{"formula": "WRu2Ag", "sg": "Cmcm", "xc": "r²SCAN+SOC", "volume [Å³/atom]": 14.8}
{"formula": "Ge3C", "sg": "P63mc", "xc": "HISS", "computed VBM–CBM gap [eV]": 0.00}